Task: estimate the optB88-vdW result for BaAgZn₂(112̄0) in R3̄m (thickness t = 6.7 Å).
Answer: average DOS within approximately ±0.2 eV of the Fermi level 0.665 states/eV per atom